With r2SCAN, we obtain for intermetallic LiEuBi in Pnma, no. 62 a calculated density of 7.36 g cm⁻³, an energy above the convex hull of competing phases of -87 meV atom⁻¹, a cohesive energy of the solid of 2.98 eV atom⁻¹ and an electronic density of states at the Fermi level N(EF) of 0.08 per eV per atom.
Calculations on double perovskite Mn₂LaBaO₆ with r2SCAN yield a volume per atom of 11.9 A^3/atom.
With r2SCAN, we obtain for rubidium manganese sulfide (Rb₂Mn₃S₄) in Cm, no. 8 a theoretical minimum vertical gap between the valence and conduction bands of 2.01 eV.
With PBEsol, we obtain for In₂NaPS₂ in I-4m2, no. 119 (compare: mixture) a V0 (PBEsol) of 26.25 A^3/atom and a formation energy calculated with the PBEsol functional of -0.623 eV atom⁻¹.
Calculations on francium manganese fluoride (FrMnF₃) in P6₃/mmc, no. 194 (element: Mn) with r2SCAN+U+V (U and V by linear response) yield a maximum local magnetic moment (r2SCAN+U+V) of 4.27 μB.
With r2SCAN, we obtain for Li₅GeAs₃ in Imm2, no. 44 a formation enthalpy of -0.64 eV atom⁻¹.
With HSE06, we obtain for potassium copper rhodium chloride (K₂CuRhCl₆) in Fm-3m, no. 225 a theoretical bandgap energy of 1.45 eV.
With G0W0 with spin-orbit coupling, we obtain for AlScCO in R-3m, no. 166 a theoretical bandgap energy of 1.52 eV.
Calculations on barium ruthenium oxide (Ba₂RuO₅) in P4/mmm, no. 123 with the learned potential PET-MAD, at its own relaxed structure and not DFT's yield an equilibrium volume predicted by a machine-learned interatomic potential of 16.63 A^3/atom, a formation energy ΔEf predicted by a machine-learned interatomic potential (MLIP) for its own relaxed structure of -2.085 eV atom⁻¹ and an energy above the hull after geometry optimization with a machine-learning force field alone of 36 meV atom⁻¹.
Calculations on intermetallic MnCo₇ in R-3m, no. 166 with r2SCAN yield a magnetic moment per atom of 1.99 μB/atom.
With r2SCAN, we obtain for TiNbAl6 in Cmmm a magnetic moment per atom of 0.00 μB/atom.
Calculations on cubic perovskite AgNiF3 in Pm-3m with HSE06 yield a formation enthalpy of -1.91 eV atom⁻¹.
Calculations on cerium magnesium arsenide (CeMg₅As₄) in C2/m, no. 12 with PBE yield a formation enthalpy of -0.71 eV atom⁻¹.
With r2SCAN, we obtain for NaV₃O₁₄S₂ in R32, no. 155 a calculated density of 3.14 g cm⁻³, an energy above the convex hull of competing phases of 42 meV atom⁻¹ and a cohesive energy of the solid of 5.04 eV atom⁻¹.
With HSE06, we obtain for potassium silver indium fluoride (K₂AgInF₆) in R-3, no. 148 a theoretical minimum vertical gap between the valence and conduction bands of 3.97 eV.
Calculations on lithium manganese zinc germanide (LiMn₆Zn₂Ge₄) in Amm2, no. 38 with r2SCAN yield a calculated density of 6.38 g cm⁻³, a cohesive energy of the solid of 3.12 eV atom⁻¹ and an electronic density of states at the Fermi level N(EF) of 0.312 per eV per atom.